Calculations on the (110) surface of RuFe2Ni (P4/mmm) (6.3 Å film) with PBE yield a vacuum work function of 4.85 eV. With PBE, we obtain for the (100) surface of In6Al (C2/m) (17.5 Å film) a vacuum work function of 3.87 eV. Calculations on the (112̄0) surface plane of AgLi₂ (#160) (slab thickness = 5.9 Å) with PBEsol yield a vacuum work function of 3.05 eV. With PBEsol, we obtain for a (110)-oriented slab of aluminum antimonide (t ≈ 8 Å, outermost Sb atoms replaced with P) a vacuum work function of 5.02 eV. Calculations on a (101̄0)-oriented slab of zirconium nitride (t ≈ 11 Å, outermost N atoms replaced with P) with LDA yield a vacuum work function of 4.97 eV. With PBE, we obtain for the (1 1 0) surface plane of Cr₂NaS₄ (#10) (slab thickness = 14.9 Å) a vacuum work function of 4.94 eV. With PBE, we obtain for the (101) surface of phi-AgIn2 (I4/mcm) (11.2 Å film) a vacuum work function of 3.97 eV. With LDA, we obtain for the (0 1 0) surface plane of AlIn₃Pt₂ (#65) (slab thickness = 6.3 Å) a vacuum work function of 4.51 eV. With PBE, we obtain for the (1 1 1) surface plane of fluorite-type nickel disilicide (slab thickness = 15.6 Å) a vacuum work function of 4.58 eV. As measured, NiSi2 (Fm-3m) has a work function of 5.03 eV. With r²SCAN+rVV10, we obtain for the (1 0 0) surface plane of zirconium cobalt hydride (#63) (slab thickness = 5.3 Å) (remark: doubtful) a vacuum work function of 3.75 eV. Calculations on the (100) surface of LaFe2AsN (Cmcm) (7.7 Å film) with BLYP (remark: doubtful) yield a vacuum work function of 3.01 eV. With PBEsol, we obtain for the (0001) surface plane of Fe₆Ge₄Li (#166) (slab thickness = 12.8 Å) a vacuum work function of 4.89 eV. With PBE, we obtain for the (112̄0) surface plane of C₂HfTa (#166) (slab thickness = 6.4 Å) a vacuum work function of 3.46 eV. Calculations on an isolated sheet of copper(II) bromide with PBE+D3(BJ) (remark: doubtful) yield a vacuum work function of 5.70 eV. Calculations on an isolated sheet of ReS₄W (#6) (number of layers: 1) with MS2 yield a vacuum work function of 4.46 eV. Calculations on the (101̄0) surface plane of MoW₂ (#164) (slab thickness = 15.4 Å) with LDA yield a vacuum work function of 4.12 eV.